First-principles data

* β-GaN: DFT-LDA (remark: doubtful: it includes the strain energy of another functional's geometry) energy difference ΔE with respect to the wurtzite phase 5.54 meV atom⁻¹
* Mg₂SnZn₂Te₅ (space group Imm2, no. 44), in the Cd₂SnZn₂Te₅ lattice: HSE calculated direct band gap 1.985 eV